Simulation summary

the reaction ZnF* + H* → Zn* + HF* on W(110); rev-vdW-DF2 (remark: this method puts whole depositions too far uphill); Δ_rE for separately adsorbed species: 1.34 eV